| compound | space group | system | functional | remark | result |
|---|---|---|---|---|---|
| gaseous SiMe2(NHSiMe3)⁻ | - | singlet, anion of: dimethyl(trimethylsilylamido)silicon | ωB97X-D3(BJ) | - | zero-point energy 5.418 eV |
| amorphous InGaZnO4 of low density (5.53 g/cm³) | - | O atom (bonded to 2 In, 1 Ga and 1 Zn; to 1 In, 1 Ga and 1 Zn without the defect; 3.76 Å from the defect) at interstitial H (charge +1; as a hydroxyl; nearest metals Ga at 2.5 Å, In at 2.7 Å, In at 2.7 Å, In at 2.8 Å and Zn at 3.1 Å) | HSE06 on r²SCAN geometries | such values missed their lab check; a learned potential made the glass | quadrupole coupling C_Q of ¹⁷O 4.76 MHz |
| gas-phase dissociative electron attachment e⁻ + ZnH(iPr) → ZnH⁻ + iPr | - | - | CCSD(T)//ωB97X-D3(BJ) | not checked against measurements | thermochemical threshold energy at 0 K 2.00 eV |
| gas-phase dissociative ionization e⁻ + RuCpH(CO) → RuCpH + CO⁺ + 2 e⁻ | - | - | ωB97M-V//ωB97X-D3(BJ) | not checked against measurements | thermochemical threshold energy at 0 K 16.18 eV |
| diamond cubic Si | Fd-3m | interstitial Hf, charge +2, spin 1, about C3v symmetry, nucleus: Si with 4 Si at 2.33 to 2.44 Å and 1 Hf at 2.56 Å, 2.56 Å from the atom with the most spin | HSE06 | the ground state is unsure; the isotropic part lacks core polarization | principal ²⁹Si hyperfine value (smallest in size) 3.68 MHz; principal ²⁹Si hyperfine value (middle in size) 3.68 MHz; principal ²⁹Si hyperfine value (largest in size) 6.86 MHz |
| Os on Zr(0001) in pseudomorphic registry | - | - | r²SCAN+rVV10 in VASP | this method missed its lab check on wetting; the slab's magnetism may be an artefact | binding energy per atom of the first monolayer against free atoms (positive if bound) 7.56 eV; energy per atom to bury the first monolayer under the substrate's top layer -0.78 eV |
| FeCp2 adsorbed on α-cristobalite SiO2(101) with 4.9 single silanols per nm² | - | coverage 0.61 per nm², intact | HSE06-D3//r²SCAN+rVV10 | the same calculation in r2SCAN+rVV10 missed its lab check | adsorption energy (negative if bound) -0.74 eV |
| CH$_3$* on Ru(0001) at an EtCp precoverage of 1.9 nm⁻² | - | 1.59 nm² of surface per periodic cell | r²SCAN+rVV10//rev-vdW-DF2 | the same calculation in rev-vdW-DF2 missed its lab check on clean surfaces | adsorption energy (negative if bound) -2.22 eV |
| a-Si$_3$N$_4$ with 4.3 NH$_2$/nm² and 4.3 NH/nm² | - | reaction N-H* + Hf(MeCp)2Me2 → N-Hf(MeCp)2Me* + CH4 (Hf(MeCp)2Me2 = dimethylbis(methylcyclopentadienyl)hafnium) at a full inhibitor layer of acetic acid (bound by AcOH + NH2* → C2H3O2* + NH3; 4.3 per nm²), less one molecule per cell,, 1.16 nm² supercell, gas pressure 10 Pa | transition-state theory on optB88-vdW//r²SCAN+rVV10 | not checked against measurements; crowded by its periodic images; its edge-sharing tetrahedra may be unusually reactive; one patch of a glass that a learned potential made; the slab has a lower form; with estimated vibrations | log10 of the rate constant of the reaction from the adsorbed state in s⁻¹ (250 °C) -5.9 |
| atomic Br adsorbed on Mo(110) precovered with 6.2 I per nm² | - | 1.12 nm² cell | RPBE//rev-vdW-DF2 | the same calculation in rev-vdW-DF2 missed its lab check on clean surfaces | adsorption energy (negative if bound) -2.59 eV; change in adsorption energy from the clean surface (positive if weaker) 0.86 eV |
| clean monoclinic HfO$_2$($\bar{1}$11) surface | - | surface Hf atom (bonded to 6 O, and to F of the adsorbate; 0.9 Å below the adsorbate-free surface's top heavy atom; one of 3 alike) beside reacted F2 (split into 2 × F (on Hf)), at a coverage of 0.76/nm² | PBEsol ΔSCF on r²SCAN+rVV10 geometries | its lab check passed, but had no case like this; its calibration, in a metal, may not carry over; other products may be lower; less sure for a transition metal in a compound | core-level Hf 4f7/2 binding energy (from the vacuum level of the adsorbate-free surface, calibrated to one measured line) 21.25 eV |
| O_i in an m-HfO$_2$(001) stack with Ti$_3$AlC(001) electrodes on both sides | - | at a distance of 7.6 Å from the surface atomic plane of the electrode at interface 1, within monoclinic HfO$_2$, areal concentration 7.5×10¹³ cm⁻² | r2SCAN | one site in one model; the defect moves or rebonds away from this site | charge state at the electrode's Fermi level -2 e; number of Bader electrons that the electrode gains from the defect -0.46; Bader charge of the O atom -1.32 e; length of the O atom's shortest bond, to Hf 2.03 Å |